An O atom (bonded to 2 In and 1 Ga; 2.92 Å from the defect) at an O vacancy holding one H (charge -1; as H on metal; the missing O was bonded to 3 Ga; nearest metals Ga at 1.6 Å, In at 2.2 Å, Ga at 2.3 Å, Ga at 2.9 Å and Ga at 3.4 Å) in amorphous ternary oxide containing indium and gallium in a mole ratio of 1 to 2 was studied in r2SCAN meta-GGA (remark: such values missed their lab check; a learned potential made the glass; metals trap two of the electrons, and in HSE06 such forms are almost never as stable as charge +1), where its ¹⁷O quadrupole coupling constant (C_Q) equals -3.88 MHz and its η (EFG) equals 0.65.